| Crystal | Space group | Case | Theory | Remark | Result |
|---|---|---|---|---|---|
| Fe3In | No. 221 | - | DFT-PBE | - | bulk modulus 148 GPa |
| CsCuH2O2 | C2 | - | PBEsol+D3 | doubtful | hole mass (harmonic mean over directions) 5.906 m_e |
| WMoO6 | No. 4 | - | DFT-PBEsol | - | shortest distance from O to its first shell of neighbours 1.737 Å; longest distance from O to its first shell of neighbours 1.921 Å |
| In3GaAl2N6 | No. 156 | - | PET-MAD-S 1.6+D3(BJ) (machine-learned potential) | - | volume 13.0 Å³/atom |
| CoCu2Ni | No. 65 | - | DFT-PBE | - | net magnetic moment 0.51 μB/atom |
| Cd2AsBr | No. 156 | - | AM05 | - | bulk modulus 25 GPa |
| Cd3ZnSe4 | No. 215 | - | DFT-PBEsol | - | lowest optical phonon at the zone centre (negative if imaginary) 41.15 cm⁻¹ |
| MoCoSi | No. 189 | under uniaxial strain of +0.75% in the [11-20] direction | DFT-r2SCAN | - | density of states within about 0.2 eV of the Fermi level 0.931 states/eV per atom |
| TaSnS2Se2 | No. 156 | - | PBE+D3(BJ) | - | density 6.733 g/cm³; mean distance to the nearest neighbour 2.584 Å; lattice constant a 3.498 Å; lattice constant c 12.14 Å; mean distance from the Sn site to its 6 nearest neighbours 2.651 Å |
| CoNi2RhAl4 | No. 74 | - | PET-OMat-S (machine-learned potential) | - | bulk modulus 166 GPa |
| Sr2TiRuO6 | No. 87 | (100) biaxial strain, ε = +0.5% | PBE+U | - | density of states within about 0.2 eV of the Fermi level 0.593 states/eV per atom |
| ScNaF4 | R-3m | +0.8% uniaxial strain along [0001] | DFT-PBE | - | theoretical smallest direct gap 6.113 eV |